Computed values

We ran r2SCAN+rVV10 on SiCl4 on the TiN(111) surface with a full monolayer of O substituting for the next N layer (adsorbed without dissociation, 1.08/nm²) (remark: an idealized termination) and found that its surface deformation energy is 0.00 eV, its adsorbate deformation energy is 0.00 eV, its interaction energy of the deformed adsorbate and surface is -0.43 eV, its nonlocal dispersion contribution to the adsorption energy is -0.34 eV, its change in zero-point energy upon adsorption is 0.01 eV and its highest adsorbate harmonic frequency is 616 cm-1.

We ran r2SCAN+rVV10 on AlF3 adsorbed on α-cristobalite SiO2(101) with 4.9 × 10¹⁴ single silanols per cm² (adsorbed without dissociation, 0.61/nm²) and found that its surface deformation energy is 0.34 eV, its adsorbate deformation energy is 0.44 eV, its interaction energy of the deformed adsorbate and surface is -2.75 eV, its nonlocal dispersion contribution to the adsorption energy is -0.15 eV, its change in zero-point energy upon adsorption is 0.04 eV and its highest adsorbate harmonic frequency is 902 cm-1.

When atomic fluorine adsorbate on unpassivated RuAl(110) (coverage of 1.00 nm⁻²) is calculated with r2SCAN+rVV10, the surface deformation energy is 0.18 eV, the interaction energy of the deformed adsorbate and surface is -4.81 eV, the nonlocal dispersion contribution to the adsorption energy is -0.08 eV, the change in zero-point energy upon adsorption is 0.04 eV and the highest adsorbate harmonic frequency is 605 cm-1.

We ran r2SCAN+rVV10 on Si2Cl6 on an otherwise clean Mo(110) surface (adsorbed without dissociation, 0.89/nm²) (remark: at best metastable, as a reacted form is lower in r2SCAN+rVV10) and found that its surface deformation energy is 0.12 eV, its adsorbate deformation energy is 0.15 eV, its interaction energy of the deformed adsorbate and surface is -1.28 eV and its nonlocal dispersion contribution to the adsorption energy is -0.81 eV.

When SiCl4 on AlN(0001) with F:top-Al = 3:4 (adsorbed without dissociation, 1.00/nm²) is calculated with r2SCAN+rVV10 (remark: the slab has an unscreened polarization field; at best metastable, as a reacted form is lower in r2SCAN+rVV10; a bond of the surface opens), the surface deformation energy is 2.21 eV, the adsorbate deformation energy is 2.86 eV, the interaction energy of the deformed adsorbate and surface is -6.55 eV, the nonlocal dispersion contribution to the adsorption energy is -0.54 eV, the change in zero-point energy upon adsorption is 0.04 eV and the highest adsorbate harmonic frequency is 732 cm-1.

When acetic acid adsorbed on bare θ-TaN(0001), ending in Ta (adsorbed without dissociation, 1.12/nm²) is calculated with r2SCAN+rVV10 (remark: the surface is metastable, as it has a lower form; at best metastable, as a reacted form is lower in r2SCAN+rVV10), the surface deformation energy is 0.16 eV, the adsorbate deformation energy is 4.53 eV, the interaction energy of the deformed adsorbate and surface is -7.54 eV and the nonlocal dispersion contribution to the adsorption energy is -0.42 eV.

When N,N'-diisopropylacetamidine adsorbed on hydroxylated α-Al2O3(0001), with 15.3 bridging OH per nm² (adsorbed without dissociation, 0.73/nm²) is calculated with r2SCAN+rVV10, the surface deformation energy is 0.05 eV, the adsorbate deformation energy is 0.07 eV, the interaction energy of the deformed adsorbate and surface is -1.02 eV and the nonlocal dispersion contribution to the adsorption energy is -0.56 eV.

We ran r2SCAN+rVV10 on B2H6 on a (2×2)-O overlayer at hcp hollows on Ru(0001), θ_O = 1/4 ML (adsorbed without dissociation, 0.99/nm²) (remark: at best metastable, as a reacted form is lower in r2SCAN+rVV10) and found that its surface deformation energy is 0.04 eV, its adsorbate deformation energy is 0.19 eV, its interaction energy of the deformed adsorbate and surface is -1.10 eV and its nonlocal dispersion contribution to the adsorption energy is -0.31 eV.

When MoOCl4 on amorphous HfO2 with 6.7 OH/nm² (adsorbed without dissociation, 0.84/nm²) is calculated with r2SCAN+rVV10 (remark: one small patch, and a learned potential made the glass; at best metastable, as a reacted form is lower in r2SCAN+rVV10; a bond of the surface opens), the surface deformation energy is 2.38 eV, the adsorbate deformation energy is 2.48 eV, the interaction energy of the deformed adsorbate and surface is -7.02 eV, the nonlocal dispersion contribution to the adsorption energy is -0.61 eV, the change in zero-point energy upon adsorption is 0.02 eV and the highest adsorbate harmonic frequency is 987 cm-1.

When adsorbed CH2F2 on the Si0.5Ge0.5(100)-2×1 surface with singly H-terminated dimers (one H per dimer atom) (adsorbed without dissociation, 0.82/nm²) is calculated with r2SCAN+rVV10 (remark: one random arrangement of the alloy), the surface deformation energy is 0.00 eV, the adsorbate deformation energy is 0.00 eV, the interaction energy of the deformed adsorbate and surface is -0.22 eV, the nonlocal dispersion contribution to the adsorption energy is -0.14 eV, the change in zero-point energy upon adsorption is 0.02 eV and the highest adsorbate harmonic frequency is 3111 cm-1.

When H2S on a Si(100)-(2×1) slab whose dimers each hold one OH and one H, with all OH on the same side of the row (adsorbed without dissociation, 0.85/nm²) is calculated with r2SCAN+rVV10, the surface deformation energy is 0.09 eV, the adsorbate deformation energy is 0.00 eV, the interaction energy of the deformed adsorbate and surface is -0.51 eV, the nonlocal dispersion contribution to the adsorption energy is -0.14 eV, the change in zero-point energy upon adsorption is 0.06 eV and the highest adsorbate harmonic frequency is 2675 cm-1.

We ran r2SCAN+rVV10 on GaEt3 adsorbed on β-Si3N4(0001) with 6.0 OH and 6.0 NH per nm² (adsorbed without dissociation, 0.67/nm²) (remark: the surface is metastable, as it has a lower form) and found that its surface deformation energy is 0.11 eV, its adsorbate deformation energy is 0.11 eV, its interaction energy of the deformed adsorbate and surface is -1.16 eV and its nonlocal dispersion contribution to the adsorption energy is -0.53 eV.

When acetic acid adsorbed on Ge(100)-(2×1), with one OH and one H on each dimer, and every OH on the same side of the row (adsorbed without dissociation, 0.78/nm²) is calculated with r2SCAN+rVV10, the surface deformation energy is 0.11 eV, the adsorbate deformation energy is 0.10 eV, the interaction energy of the deformed adsorbate and surface is -1.12 eV and the nonlocal dispersion contribution to the adsorption energy is -0.20 eV.

We ran r2SCAN+rVV10 on iPrOH adsorbed on bare Ir(111) (coverage 0.98 per nm², intact) and found that its surface deformation energy is 0.04 eV, its adsorbate deformation energy is 0.05 eV, its interaction energy of the deformed adsorbate and surface is -1.12 eV and its nonlocal dispersion contribution to the adsorption energy is -0.41 eV.

When TiCl4 adsorbed on hydroxylated rutile SnO2(110), with 4.7 terminal OH and 4.7 bridging OH per nm² (coverage 0.78 per nm², intact) is calculated with r2SCAN+rVV10, the surface deformation energy is 1.53 eV, the adsorbate deformation energy is 2.09 eV, the interaction energy of the deformed adsorbate and surface is -4.65 eV, the nonlocal dispersion contribution to the adsorption energy is -0.44 eV, the change in zero-point energy upon adsorption is 0.02 eV and the highest adsorbate harmonic frequency is 419 cm-1.

We ran r2SCAN+rVV10 on SiH3(NiPr2) on defective single-layer MoS2 (unsupported), with 1 in 16 S sites of the top S layer vacant (adsorbed without dissociation, 0.72/nm²) and found that its surface deformation energy is 0.00 eV, its adsorbate deformation energy is 0.02 eV, its interaction energy of the deformed adsorbate and surface is -0.56 eV and its nonlocal dispersion contribution to the adsorption energy is -0.43 eV.